Within BEEF-vdW, BaBi4In (F-43m, cubic) (remark: doubtful) is found to have an electronic density of states near the Fermi level (within about 0.4 eV) of 0.572 states/eV per atom.
The (10-10) face of wurtzite BP (P63mc, hexagonal) (11.0 Å film) was studied in HSE06@PBE, where its E_vac − E_CBM equals 4.09 eV.
Phosphorus replacing tin in BiGaSnTe (R3m, rhombohedral) (1 in 7) was studied in HSE06+D3(BJ), where its electronic density of states near the Fermi level (within about 0.4 eV) equals 0.135 states/eV per atom.
A slab cut parallel to the (10-10) plane of Al6Cu3Sr2 (about 13 Å thick (on the ordered crystal's own axes)) was studied in LDA, where its work function Φ equals 3.25 eV.
Magnesium replacing indium (next to 2 As and 2 Sb) in Al3As4In3Sb2 (P2, monoclinic) (1 in 6) was studied in r2SCAN, where its length of lattice vector a equals 5.990 angstrom, its cell length b equals 5.982 angstrom, its unit-cell edge length c equals 9.656 angstrom, its average of the 4 shortest interatomic distances from the doping site equals 2.699 angstrom and its volume change per atom equals -0.595 %.
Within r2SCAN, the (11-20) face of Mo4NbRu2Ti (R-3m, rhombohedral) (11.0 Å film) is found to have a mean nearest-neighbour (NN) spacing of 2.620 angstrom, a slab thickness d between the centres of the outermost atoms of 8.976 angstrom and a shortest nearest-neighbor distance of 2.543 angstrom.
In substituting for Ta in TaPd2 (Immm) (1 in 9) was studied in PBEsol, where its electronic density of states near the Fermi level (within about 0.4 eV) equals 0.586 states/eV per atom.
The (100) face of As3TaW (C2/m, monoclinic) (16.6 Å film) was studied in HSE12s, where its work function Φ equals 4.99 eV.
Within r2SCAN, IrRu3O8 (Immm) is found to have a B0 of 290 GPa.
Within HSE06, the (10-10) face of Ga3PdRh2Sc3 (P-62m, hexagonal) (18.6 Å film) is found to have a work function Φ of 3.85 eV.
Within r2SCAN, tellurium replacing phosphorus in P2S3SbY6 (C2/m, monoclinic) (25% Te) is found to have a length of lattice vector a of 17.69 angstrom, a cell length b of 4.069 angstrom, a unit-cell edge length c of 8.113 angstrom, an average of the 6 shortest interatomic distances from the doping site of 3.032 angstrom and a volume change per atom of 2.159 %.
Within r2SCAN, arsenic replacing selenium (6-fold site) in BaCu4Se3 (Cmcm, orthorhombic) (1 in 12) is found to have a length of lattice vector a of 4.077 angstrom, a cell length b of 15.17 angstrom, a unit-cell edge length c of 10.32 angstrom, an average of the 6 shortest interatomic distances from the doping site of 2.453 angstrom and a volume change per atom of -0.334 %.
Within SOGGA, Ag3Al5GaLa3Pd3 (P2, monoclinic) (far pair) is found to have an electronic density of states near the Fermi level (within about 0.4 eV) of 0.666 states/eV per atom.
Within LDA, the (11-20) surface of LiNbO3-type MgTiO3 (R3c) (10.1 Å film) (remark: doubtful: it includes the strain energy of another functional's geometry) is found to have a specific surface energy of 1.63 J/m².
Within HISS, a two-dimensional structure of o-P2Si (Pnma, orthorhombic) (1 layer) (remark: doubtful) is found to have an electron band mass of 0.25 m_0.
A neutral lithium interstitial defect in beta-InSe (32-atom cell, Se-rich) was studied in LDA (remark: doubtful: it includes the strain energy of another functional's geometry), where its defect formation enthalpy ΔHf equals -0.95 eV.